Computed values

1. CoAuCu (P3m1): DFT-PBE electronic density of states near the Fermi level (within about 0.4 eV) 0.927 states/eV per atom, maximum spin magnetic moment on a single atom 1.837 μB